Computed values

Calculations on Sr2PtZn in P21/m, #11 with r2SCAN yield an average volume of strontium atoms by Bader partitioning of 22.4 Å³, an average volume of platinum atoms by Bader partitioning of 40.0 Å³ and an average volume of zinc atoms by Bader partitioning of 29.7 Å³.
Calculations on Ba4SnTe5 in I4/mmm, #139 with r2SCAN+rVV10 yield an average volume of barium atoms by Bader partitioning of 29.2 Å³, an average volume of tin atoms by Bader partitioning of 30.9 Å³ and an average volume of tellurium atoms by Bader partitioning of 52.8 Å³.
Calculations on Sc2Pd4ZnSn in R-3m, #166 with r2SCAN yield an unscreened Drude plasma frequency ħω_p of 4.37 eV, a smallest principal value of unscreened ħω_p of 3.63 eV, a lowest plasmon frequency of 12.63 eV, a −Re(ε)/Im(ε) at a wavelength of 633 nm of 0.64, a solar absorptance at zero transmittance of 41 % and a luminous transmittance T_lum for a 10 nm thin film of 52 %.
With r2SCAN, we obtain for Ca2IrZn3 in R-3m a hyperbolic bandwidth of 0.00 eV and a mean imaginary dielectric constant ε₂ due to interband transitions at wavelengths of 800 to 2500 nm of 32.
With r2SCAN, we obtain for AgZn2AlS4 in I-42m, #121 a stiffness coefficient c11 of 99.5 GPa, a stiffness coefficient c12 of 62.9 GPa, a stiffness coefficient c13 of 64.3 GPa, a stiffness coefficient c33 of 97.1 GPa, a stiffness coefficient c44 of 38.4 GPa and a stiffness coefficient c66 of 40.4 GPa.
With r2SCAN, we obtain for VRhSi in Pnma, #62 a worst-axis resistivity scaling figure of merit ρ0 × λ of 31.1 ×10⁻¹⁶ Ω m².
With r2SCAN, we obtain for WRh5 in Cmmm, #65 an E_f of -0.20 eV atom⁻¹.
Calculations on La2Rh4Sn3Sb in P-4m2, #115 with r2SCAN yield a mean net atomic charge of La from Bader analysis of 1.61 e, a mean net atomic charge of Rh from Bader analysis of -0.97 e, a mean net atomic charge of Sn from Bader analysis of 0.22 e and a mean net atomic charge of Sb from Bader analysis of 0.00 e.
Calculations on Cu2HgSnTe3S in Cm, #8 with r2SCAN+rVV10 yield a shear modulus of elasticity of 20.7 GPa, a Young modulus of 55.4 GPa, a Poisson's coefficient ν of 0.34, a crystallographic density Dx of 6.53 g/cm^3, an inverse volume compressibility of 56.0 GPa and a universal elastic anisotropy index of 0.81.
With r2SCAN+U, we obtain for Cs2NiPu3O12 in P-1, #2 an absolute local spin moment on Ni including SOC of 1.64 μ_B and a spin contribution to the total magnetic moment with SOC of 5.81 μB per formula unit.
Calculations on La3Ni2Rh2Ge4 in Immm, #71 with r2SCAN yield a 450 nm reflectance of 45 %, a 550 nm reflectance of 47 %, a 633 nm reflectance of 46 % and a 650 nm reflectance of 46 %.
With r2SCAN+rVV10, we obtain for LiRaAs in P63/mmc, #194 a first-neighbor distance r(Li–As) of 2.70 Å and a first-neighbor distance r(Li–Ra) of 3.54 Å.
With r2SCAN, we obtain for Ba2Ag5In5 in Pmmm, #47 a DOS at the Fermi level of 0.46 per eV per atom.
Calculations on Zr6GaBi2 in P-62m, #189 with r2SCAN yield an unscreened Drude plasma frequency ħω_p of 1.85 eV, a smallest principal value of unscreened ħω_p of 1.31 eV, a lowest plasmon frequency of 16.34 eV, a −Re(ε)/Im(ε) at a wavelength of 633 nm of 0.07, a solar absorptance at zero transmittance of 47 % and a luminous transmittance T_lum for a 10 nm thin film of 31 %.
Calculations on Y4Ag2InAl in R-3m, #166 with r2SCAN yield a DOS at the Fermi level of 0.60 per eV per atom.
With r2SCAN, we obtain for LiLa4CuO8 in Cmmm, #65 an energy separation ΔE to the next valence band of 0.58 eV.
With r2SCAN, we obtain for NdIrIn2 in Cmcm, #63 a mean imaginary dielectric constant ε₂ due to interband transitions at wavelengths of 800 to 2500 nm of 25.
With r2SCAN, we obtain for HfMo2Al2 in P4/mbm a worst-axis resistivity scaling figure of merit ρ0 × λ of 41.6 ×10⁻¹⁶ Ω m².
Calculations on KCuPaS4 in P21/m, #11 with r2SCAN yield a CIELAB lightness L* of 68, a CIE a* of -4, a b* value of 13 and a metric chroma C*ab of 13.
With r2SCAN, we obtain for CaPdIn4 in Cmcm, #63 a stiffness coefficient c11 of 98.8 GPa, a stiffness coefficient c12 of 32.4 GPa, a stiffness coefficient c13 of 53.4 GPa, a stiffness coefficient c22 of 116 GPa, a stiffness coefficient c23 of 43.5 GPa and a stiffness coefficient c33 of 78.4 GPa.
With HSE06, we obtain for LaAg2O4 in I41/a, #88 a calculated energy gap of 1.61 eV.
With HSE06, we obtain for C3H6S4 in P21/c, #14 a calculated minimum direct energy gap of 3.94 eV and a calculated Eg^SOC of 3.87 eV.
Calculations on Tl2GeIBrCl2 in I4mm, #107 with r2SCAN+rVV10 yield a mean atomic volume of 32.0 Å³ per atom.
With r2SCAN, we obtain for Ta5NbPt2 in P-4m2 an average volume of tantalum atoms by Bader partitioning of 15.5 Å³, an average volume of niobium atoms by Bader partitioning of 14.8 Å³ and an average volume of platinum atoms by Bader partitioning of 22.8 Å³.